Simulation summary

| Compound | Symmetry | Case | Functional | Remark | Largest single-site spin moment (m<sub>max</sub>) [μ_B] | observed |
|---|---|---|---|---|---|---|
| RbGaMnO4 | Imm2 | - | DFT (r2SCAN) | - | 2.830 | - |
| EuAuSiGe2 | Cmmm | - | PBE+U | - | 6.720 | - |
| rutile ferrous fluoride | P4<sub>2</sub>/mnm | (001) plane strained biaxially by -1% | rSCAN | - | 3.420 | unstrained FeF2 (P42/mnm): ordered moment = 4 μB (for Fe, 23 K) |
| NiClI | R3m | P = 2 GPa | DFT (LDA) | - | 1.083 | - |
| Ag2Cr3NbO8 | R-3m | - | DFT (r2SCAN) | - | 2.940 | - |
| RbFeTe<sub>2</sub> | C2/c | - | DFT (r2SCAN) | - | 3.316 | - |
| MnSe | I-4m2 | - | WC | - | 4.070 | - |
| Sr<sub>2</sub>OsGaO<sub>6</sub> | Fm-3m | - | DFT (PBEsol) | not the ground state | 1.182 | - |